First-principles data

formula	symmetry	theory	result
Ca4SbS2	Cmcm	r2SCAN+rVV10	electron m* (∥ a) 0.23 m_0; electron effective mass along the b axis 0.47 m_0; electron effective mass along c 1.2 m_0
K4Y3InS8	R-3m	r2SCAN+rVV10	in-plane (ab) electron effective mass 0.26 m_0; electron effective mass along c 1.0 m_0
C12H16N2O	P-1	r2SCAN+rVV10	electron effective mass at 20° from the normal to the bc plane 5.8 m_0; electron m* at 11° relative to [110] 10 m_0; effective electron mass at 10° to the ab-plane normal 48 m_0
ErOF	R-3m	DFT-r2SCAN	in-plane (ab) electron effective mass 0.92 m_0
RbNaTiS3	Cmcm	r2SCAN+rVV10	electron effective mass along c 0.45 m_0; electron m* (∥ a) 0.96 m_0; electron effective mass along the b axis 10 m_0
RbNpBr6	C2/m	r2SCAN+rVV10	electron m* at 10° relative to [10−1] 1.9 m_0; effective electron mass at 22° to the ab-plane normal 3.2 m_0
AgPdSn2F11	C2/m	DFT-r2SCAN	electron m* at 11° relative to [101] 4.7 m_0; electron effective mass along the b axis 8.6 m_0; electron effective mass along [10−1] 14 m_0
2H-CuInO2	P63/mmc	DFT-r2SCAN	in-plane (ab) electron effective mass 0.48 m_0; electron effective mass along c 0.58 m_0
GdBi2O4F	P4/mmm	DFT-r2SCAN	in-plane (ab) electron effective mass 0.26 m_0; electron effective mass along c 0.39 m_0
C8H10N6O2	P21/c	r2SCAN+rVV10	electron effective mass along a direction 17° from [001] 7.7 m_0
NaLiCoBr4	I-4	r2SCAN+U+rVV10	in-plane (ab) electron effective mass 14 m_0; electron effective mass along c 40 m_0
RbSrCdBr5	C2/c	r2SCAN+rVV10	electron effective mass along the b axis 0.43 m_0; electron m* at 3° relative to [101] 0.45 m_0; electron m* at 2° relative to [10−1] 0.48 m_0
Li2MnWO6	R3	r2SCAN+U	in-plane (ab) electron effective mass 0.76 m_0; electron effective mass along c 0.64 m_0
CaMn(SeO4)2	R-3	r2SCAN+U	in-plane (ab) electron effective mass 0.45 m_0; electron effective mass along c 0.55 m_0
RbUPuO6	C2/m	DFT-r2SCAN	electron effective mass along the b axis 16 m_0; effective electron mass at 4° to the a direction 47 m_0
RbBa2MnCl8	P-1	r2SCAN+U+rVV10	electron m* at 4° relative to [011] 5.5 m_0; effective electron mass at 4° to the a direction 12 m_0
TbInO3	P63cm	DFT-r2SCAN	in-plane (ab) electron effective mass 0.39 m_0; electron effective mass along c 0.41 m_0
AlRhO3	P63/mmc	DFT-r2SCAN	in-plane (ab) electron effective mass 1.5 m_0; electron effective mass along c 1.5 m_0
Rb2PbHf3O8	R3m	DFT-r2SCAN	in-plane (ab) electron effective mass 0.98 m_0; electron effective mass along c 1.4 m_0
K2Ce2US6	C2/m	r2SCAN+rVV10	electron effective mass along the b axis 27 m_0; effective electron mass at 7° to the a direction 33 m_0
KBaOsO4	I4mm	DFT-r2SCAN	in-plane (ab) electron effective mass 0.56 m_0
Tl3HgZn2F9	P-3m1	DFT-r2SCAN	in-plane (ab) electron effective mass 2.5 m_0; electron effective mass along c 2.2 m_0
CuScOS	R-3m	DFT-r2SCAN	in-plane (ab) electron effective mass 1.0 m_0; electron effective mass along c 6.6 m_0
PmO(OH)	P21/m	DFT-r2SCAN	electron effective mass along the b axis 0.41 m_0; electron effective mass perpendicular to the bc plane 0.51 m_0; electron effective mass along c 0.59 m_0
Al2CrF9	P-3m1	r2SCAN+U	in-plane (ab) electron effective mass 4.5 m_0; electron effective mass along c 13 m_0
C10H8N4S	P3221	r2SCAN+rVV10	electron effective mass along c 2.6 m_0
Ba7Sb4O	C2/m	r2SCAN+rVV10	effective electron mass at 4° to the a direction 0.61 m_0; electron effective mass along the b axis 1.7 m_0; effective electron mass at 4° to the ab-plane normal 2.4 m_0
Sr2Bi2O2Te3	C2/m	r2SCAN+rVV10	electron effective mass at 9° from the normal to the bc plane 0.18 m_0; electron effective mass along the b axis 0.34 m_0; electron effective mass along a direction 9° from [001] 3.7 m_0
GdTbAg2S4	Cmm2	DFT-r2SCAN	electron effective mass along c 0.39 m_0; electron effective mass along the b axis 0.53 m_0; electron m* (∥ a) 0.59 m_0
Ba3P3N7	P2/c	DFT-r2SCAN	electron effective mass along a direction 17° from [001] 1.8 m_0; electron effective mass along the b axis 3.0 m_0; electron effective mass at 17° from the normal to the bc plane 3.6 m_0
KLiPuCl5	C2/c	r2SCAN+rVV10	electron effective mass along c 8.5 m_0
EuSc2Se4	Pnma	DFT-r2SCAN	electron effective mass along the b axis 0.39 m_0; electron effective mass along c 1.1 m_0; electron m* (∥ a) 2.2 m_0